Computed values

r2SCAN+rVV10 gives a surface O atom (bonded to 2 Hf, and to Hf of the adsorbate; accepting an H bond from O; 0.3 Å below the adsorbate-free surface's top heavy atom) beside intact adsorbed Hf(NMe2)4 on amino-functionalized (001) facet of monoclinic-phase HfO2, carrying 3.8 NH2 bridges and 3.8 OH bridges per nm² (θ = 0.95 nm⁻²) (remark: the surface is metastable, as it has a lower form; at best metastable, as a reacted form is lower) a shortest bond length O-Hf of 2.10 Å, a longest bond length O-Hf of 2.11 Å, a bond length O-Hf (to the adsorbate) of 2.11 Å and a hydrogen-bond length from H to its acceptor (accepted from O) of 1.61 Å.
r2SCAN ΔSCF predicts that a calcium–titanium defect pair (Ca_Zr–Ti_Zr) in baddeleyite (ZrO2) (charge -2, atom: O with 1 Ti at 1.79 Å, 1 Zr at 2.16 Å and 1 Ca at 2.31 Å, 1.8 Å from the defect) (remark: such values missed their lab check) has a core-level O 1s binding-energy shift (relative to the same site in the perfect crystal) of -0.40 eV, a core-level O 1s binding-energy shift (relative to the mean over O's sites in the perfect crystal) of -0.62 eV, an initial-state part of the O 1s shift (relative to the same site in the perfect crystal) of -0.19 eV and a final-state (screening) part of the O 1s shift (relative to the same site in the perfect crystal) of -0.21 eV.
rev-vdW-DF2 predicts that monolayer ZrS2 on a polar monolayer of CuInP2Se6 (√3×√3 on 1×1 cells, rotated by 30°, the polar layer strained to fit, the polar layer's dipole towards ZrS2, which lies on its side with the Cu) (remark: not checked against measurements; rough, as the gap is nearly or fully closed) has a valence band maximum relative to the vacuum above of -5.639 eV and a conduction band minimum relative to the vacuum above of -5.494 eV.
LAK on r2SCAN geometries gives an O atom (bonded to 1 Ga and 3 Zn; 3.43 Å from the defect) at an O vacancy (charge +2; the missing O was bonded to 1 In and 3 Zn; nearest metals Zn at 2.2 Å, Zn at 2.2 Å, Zn at 2.3 Å, In at 2.4 Å and Zn at 3.0 Å) in amorphous In-Ga-Zn-O (In:Ga:Zn = 1:3:6) (remark: such values missed their lab check; a learned potential made the glass; includes a lasting rearrangement of the glass; the sign means little, as η is near 1) a quadrupole coupling C_Q of ¹⁷O of -2.12 MHz.